First-principles data

r2SCAN run on InGaZnO4 in the amorphous state, O atom (bonded to 3 In and 1 Ga; 3.44 Å from the defect) at interstitial H (charge -1; as a hydroxyl; nearest metals Ga at 2.5 Å, In at 2.6 Å, Zn at 2.8 Å, Zn at 2.9 Å and In at 3.1 Å) (remark: such values missed their lab check; a learned potential made the glass; it may ionize in a larger cell; metals trap two of the electrons, and in HSE06 such forms are almost never as stable as charge +1) finished: ¹⁷O quadrupole coupling constant (C_Q) = 2.81 MHz, quadrupole asymmetry parameter η = 0.80